| compound | symmetry | system | theory | remark | result |
|---|---|---|---|---|---|
| amorphous multicomponent oxide with In, Ga and Zn cations in a mole ratio of 3:1:2 | - | O atom (neighbours Ga at 1.87 Å (which has 4 O), In at 2.17 Å (5 O), In at 2.21 Å (6 O); 2.96 Å from the defect) at an O vacancy (charge 0; the missing O was bonded to 1 In, 1 Ga and 2 Zn; nearest metals Ga at 1.7 Å, Zn at 1.8 Å, Zn at 1.9 Å, In at 2.6 Å and Ga at 3.3 Å) | r2SCAN with half a core hole | such values missed their lab check; a learned potential made the glass | shift of the onset of the O K-edge absorption (relative to the same atom without the defect) -0.28 eV; shift of the centroid of the O K-edge absorption (relative to the same atom without the defect) -0.38 eV |
| interstitial oxygen in amorphous indium gallium zinc oxide (In:Ga:Zn = 1:2:1) | - | at a site where it rests at charge 0 as a peroxide ion, with O bonded to In at 2.11 Å, Zn at 2.11 Å, and O bonded to Ga at 1.85 Å, In at 2.32 Å, Fermi level at the conduction band minimum, against ½O2 | DFT (r2SCAN) | a learned potential made the glass; not checked against measurements, and a related check on crystals missed; a single hole may be bound too weakly; one site in one model | formation energy (charge -1) 0.11 eV |
| SiO2 (amorphous, 4.1 surface OH per nm²) | - | surface O atom (bonded to Si; accepting an H bond from N, accepting an H bond from O; 0.4 Å below the adsorbate-free surface's top heavy atom) beside reacted Al(NMe2)3 (turned into C6H20AlN3 (with H2 from the slab, on O)), coverage 0.69 per nm² | r2SCAN+rVV10 | one small patch, and a learned potential made the glass; the surface is metastable, as it has a lower form; other products may be lower | bond length O-Si 1.58 Å; hydrogen-bond length from H to its acceptor (accepted from O) 1.62 Å; hydrogen-bond length from H to its acceptor (accepted from N) 1.60 Å |
| a single Ir adatom at a close-packed step of Ta(110) | - | - | r2SCAN+rVV10 | the program warned about an electronic state; the slab's magnetism may be an artefact | energy at the step's foot relative to the terrace -0.682 eV |
| plasma-free ALD of Cu metal on Cu(111) by successive pulses of [CuCl]3, NH3 and H2 | - | doses: 10 Pa for 2 s then 100 Pa for 10 s then 100 Pa for 10 s, with 5 s purges | a mean-field microkinetic model on r2SCAN+rVV10//rev-vdW-DF2 (worse than guessing on published processes) | this model missed its lab check; growth may be false or begin too cold, as the functionals may put it too far downhill | lowest temperature of the ALD window (scanned from 50 to 400 °C) 175 °C; highest temperature of the ALD window (scanned from 50 to 400 °C) 400 °C |
| one zinc atom incorporated at the ruthenium lattice site 0.2 Å below the ruthenium/silicon-terminated (110) surface of RuSi with the CsCl-type structure | - | - | rev-vdW-DF2 | - | height of Zn above the clean surface's top atoms 0.28 Å; displacement of Zn from the lattice site 0.45 Å; distance from Zn to the nearest Si 2.65 Å; distance from Zn to the nearest Ru 2.86 Å; Bader charge of Zn 0.29 e; largest displacement of a host atom 0.17 Å |
| wurtzite AlN with Ca on 12.5% of the cation sites and Si on 12.5% of the cation sites | - | stress-free, one quasi-random Al36Ca6Si6N48 cell | r2SCAN+rVV10 | - | effective coordination number of N 3.5; mean bond length of N 1.876 Å |
| gas-phase reaction PdMe2(tmeda) → PdMe(tmeda) + Me | - | tmeda: tetramethylethylenediamine | a collision-limit estimate on r2SCAN-D4//PBE0-D3(BJ) | not checked against measurements | log10 of an upper bound on the high-pressure rate constant in s⁻¹ (200 °C) -8.3; log10 of an upper bound on the high-pressure rate constant in s⁻¹ (300 °C) -3.4; log10 of an upper bound on the high-pressure rate constant in s⁻¹ (400 °C) -0.1 |
| cassiterite (SnO2) | - | diffusion of interstitial As, path: the lowest for long-range travel, charge +3 | hybrid DFT (HSE06) | depends on the cell's size; a rival form or path lies close; not checked against measurements | migration volume (positive if pressure raises the barrier) -1.3 Å³; slope of the migration barrier with tensile biaxial strain in the (001) plane 249 meV/%; slope of the migration barrier with tensile strain under uniaxial stress along [100] 52 meV/% |
| amorphous gallium zinc oxide with an atomic Ga:Zn ratio of 2:1 | - | Ga atom (bonded to 4 O at 1.81 to 1.88 Å), defect-free, quenched sample 2 | r2SCAN with semicore states | such values missed their lab check; a learned potential made the glass | quadrupole coupling C_Q of ⁷¹Ga -16.4 MHz |
| surface-fluorinated monoclinic HfO2(001) bearing 7.6 bridging fluorine atoms per square nanometer | - | O atom (bonded to Mo) of intact adsorbed MoO2Cl2, coverage 0.95 per nm² | PBEsol ΔSCF on r2SCAN+rVV10 geometries | its lab check passed, but had no case like this; one of several forms of this termination; the surface is metastable, as it has a lower form; partly dissociated, with a bond stretched by over 18% | core-level O 1s binding energy (from the vacuum level of the adsorbate-free surface, calibrated to one measured line) 537.36 eV; core-level O 1s binding-energy shift (relative to the substrate's own line) 0.85 eV |
| TiN(100) (clean surface) | - | inhibitor layer of pyrrole (bound by pyrrole → C4H4N* + ½ H2), 1.78 nm² cell | RPBE//r2SCAN+rVV10 | r2SCAN+rVV10 missed its lab check on layers' densities and losses | reaction energy per added molecule (from 3.9 to 4.5 per nm²) 1.38 eV |
| H/Si(001)-(2×1) (fully covered apart from the reacting sites) | - | gain peak (mostly the symmetric Ge-H stretch of GeH3 bonded to Si) in the infrared difference spectrum (after less before, reacting groups only, field normal to the surface, 20 cm-1 line width) of the step Ge2H6(g) → GeH3* + GeH3* (at neighbouring atoms of two dimers in one row (bare Si and bare Ge)), 2.4 nm² cell | r2SCAN+rVV10 | the product may have lower forms | harmonic wavenumber 2123 cm-1 |
| (2×2)-O_fcc/Ir(111) at θ_O = 0.25 | - | Al atom (in CH3Al; bonded to C, and to O and 2 Ir of the surface) of reacted AlHMe2 (split into CH3Al (on Ir and O), H (on Ir) and CH3 (on O)), coverage 0.98 per nm² | RPBE ΔSCF on r2SCAN+rVV10 geometries | not checked against measurements; other products may be lower | core-level Al 2p3/2 binding-energy shift (relative to Al bonded to H and 2 C in gaseous AlHMe2, after adding the adsorbate-free surface's work function) -1.62 eV |
| (01-12) facet of InF3 | - | reaction In* + 3 F* + 2 HCl(g) → In vacancy + InFCl2(g) + 2 HF(g) at a top In atom (originally bonded to 6 F), 1.17 nm² cell | rev-vdW-DF2//r2SCAN+rVV10 | r2SCAN+rVV10 missed its lab check on which materials etch | overall reaction energy per atom removed 3.09 eV |
| interstitial C atom at the 48.9° asymmetric Σ51 grain boundary (1 -4 0)/(-10 -2 7) of bcc Mo | - | site ranked 3 of 123 from the most stable by a learned potential, 0.81 solute atoms per nm² | DFT (r2SCAN) | not checked against measurements | segregation energy from its most stable site in bulk Mo (negative if bound) -2.33 eV |
| monoclinic ZrO2 | P21/c | Si-on-O substitution, on the 4e site with 3 Zr + 1 O neighbours at a mean 2.21 Å | hybrid DFT (HSE06) | - | distance from the Si atom to its nearest neighbour, Zr (charge -4) 2.43 Å; displacement of the Si atom from the lattice site (charge -4) 1.30 Å |
| C solute diffusion in the bcc Nb lattice | - | - | RPBE | the same calculation in r2SCAN missed its lab check | energy of the substitutional C above the most stable state of C there 2.65 eV; energy of the interstitial C above the most stable state of C there 0.00 eV |
| additional C atom in a-Ta4N5 | - | in one cell, at the highest saddle of the easiest endless path, with nearby atoms N 1.44, Ta 2.03, Ta 2.16, Ta 2.26, Ta 2.44 Å away | DFT (r2SCAN) | a learned potential made the glass | Bader charge of C -0.86 e; rough partial volume of C 5.1 Å³; largest displacement of a host atom (one of N) 0.70 Å |
| the aqueous cleavage of the Si-O bond of Si(OH)3-OSiH3 (a cluster model of SiO2) by water (helped by H2PO4⁻) | - | 3 further explicit waters, etchant at 1 mol/L, associative path | LC-ωPBE-D3(BJ)/SMD//B3LYP-D4 | this method missed its lab check | Gibbs energy barrier at 25 °C (largest rise from the reactants or any minimum reached first) 52.9 kJ/mol; log10 of the Eyring rate per bond in s⁻¹ (25 °C, 1 mol/L of etchant) 3.5 |
| Cl_Bi in free-standing monolayer BiOCl | - | - | r2SCAN+rVV10 + SOC | one charge is never the lowest in HSE06 (negative U); such values missed their lab check | transition level above valence band (+2/+1) 0.33 eV; transition level below conduction band (+2/+1) 2.52 eV; transition level relative to the vacuum level (+2/+1) -7.41 eV; transition level above valence band (+1/0) 0.14 eV; transition level below conduction band (+1/0) 2.71 eV; transition level relative to the vacuum level (+1/0) -7.60 eV |
| HCHO(a) → HCO(a) + H(a) on the Si-terminated (110) face of Mo3Si | - | - | harmonic transition-state theory on optB88-vdW//rev-vdW-DF2 | the same calculation in rev-vdW-DF2 missed its lab check on barriers | log10 of the forward rate constant in s⁻¹ (200 °C) 7.9; log10 of the forward rate constant in s⁻¹ (300 °C) 8.8; log10 of the forward rate constant in s⁻¹ (400 °C) 9.4; log10 of the backward rate constant in s⁻¹ (300 °C, per site at unit coverages) 12.0; log10 of the reaction probability per collision from the gas (300 °C) 0.0 |
| the reaction 2 NiCp(NO)(g) + SiCl4(g) + 8 H2(g) → Ni2Si(s) + 2 CpH(g) + 4 HCl(g) + 2 NH3(g) + 2 H2O(g) | - | - | r2SCAN+rVV10//rev-vdW-DF2 | this method missed its lab check, putting depositions too far uphill | electronic reaction energy -5.72 eV; reaction free energy with each gas at 1 bar (200 °C) -4.77 eV; reaction free energy with each gas at 1 bar (300 °C) -4.79 eV; reaction free energy with each gas at 1 bar (400 °C) -4.79 eV |
| pristine NiAl (110) facet | - | Cl atom (bonded to Al and 2 Ni of the surface) of reacted PCl3 (split into P (on Al and Ni) and 3 × Cl (on Al and Ni)), coverage 1.08 per nm² | RPBE ΔSCF on r2SCAN+rVV10 geometries | not checked against measurements; other products may be lower | core-level Cl 2p3/2 binding-energy shift (relative to Cl bonded to P in gaseous PCl3, after adding the adsorbate-free surface's work function) -2.71 eV |
| WC-type TaN | - | Ga–vacancy defect pair (Ga_Ta–Vac_Ta), in the lowest form on its migration path | DFT (PBEsol) | a rival form or path lies close; not checked against measurements | lowest principal value of the elastic dipole (positive if it expands the crystal) -21.0 eV; middle principal value of the elastic dipole (positive if it expands the crystal) -5.1 eV; highest principal value of the elastic dipole (positive if it expands the crystal) 0.4 eV |
| gas-phase dissociative electron attachment e⁻ + 2-C4F6 → CF3CCCF2 + F⁻ | - | parent molecule: hexafluoro-2-butyne | r2SCAN-D4//ωB97X-D3(BJ) | not checked against measurements | thermochemical threshold energy at 0 K 1.34 eV |
| Tc–Pd pair (neutral atoms, isolated) | - | lowest electronic state found, relative to the separate atoms | scalar-relativistic CCSD(T) | not checked against measurements | interaction energy (1.5 Å apart) 16.68 eV; interaction energy (1.6 Å apart) 10.18 eV |
| Σ9 (221)[1-10] symmetric tilt grain boundary in fluorite CoSi2 | - | - | RPBE | not checked against measurements; may include another fault beside the boundary; a lower structure may exist | work of separation 2.13 J/m² |
| cation-codoped polar orthorhombic ZrO2 containing Y (6.25% of cation sites) and Nb (6.25% of cation sites) | - | (001) film at -2% biaxial strain, one quasi-random Zr28Y2Nb2O64 cell | DFT-LDA | not checked against measurements | mean static permittivity (at fixed strain) 24.0; static permittivity normal to the film (at fixed strain) 26.0; mean optical permittivity 5.55; static permittivity along the long axis a (at fixed strain) 20.6; static permittivity along b (at fixed strain) 25.4; static permittivity along the polar axis c (at fixed strain) 26.0 |
| WF6 adsorbed on bare Ti(0001) | - | coverage 0.84 per nm², reacted: split into WF2 (on Ti) and 4 × F (on Ti), 4 W-F bonds opened | rev-vdW-DF2 | the same calculation in r2SCAN+rVV10 missed its lab check; the program warned about an electronic state; other products may be lower | reactive adsorption energy from the gas (negative if exothermic) -10.42 eV |
| gas-phase dissociative ionization e⁻ + GeH2(NCMe) → GeH(NCMe)⁺ + H + 2 e⁻ | - | NCMe: acetonitrile | r2SCAN-D4//ωB97X-D3(BJ) | not checked against measurements | thermochemical threshold energy at 0 K 9.11 eV |
| wurtzite CdS | P63mc | B-on-Cd substitution | r2SCAN+rVV10 with HSE06 band edges | this method missed its lab check | highest stable charge 1 e; lowest stable charge 0.00 e |